According to PET-OMAD-S (machine-learned potential), ThCr2Si2-type BaPd<sub>2</sub>As<sub>2</sub> (space group I4/mmm) (P = 1.5 GPa) (remark: without LO-TO splitting) has a highest Γ-point phonon frequency of 184 cm^-1.

At the CHGNet 0.3.0 (machine-learned potential) level, Fe<sub>2</sub>InO (space group I4<sub>1</sub>/amd) (remark: not the ground state; without LO-TO splitting) shows a highest Γ-point phonon frequency of 647 cm^-1.

At the DFT (r2SCAN) level, Y<sub>3</sub>Tl (space group Pm-3m) (+1.5% biaxial (111) strain at constant perpendicular cell length) (remark: without LO-TO splitting) shows a highest Γ-point phonon frequency of 164 cm^-1.

At the BEEF-vdW level, TaRuCo<sub>2</sub> (space group P4/mmm) (under uniaxial strain of +2.4% in the [100] direction, other dimensions fixed) (remark: without LO-TO splitting) shows a highest Γ-point phonon frequency of 222 cm^-1.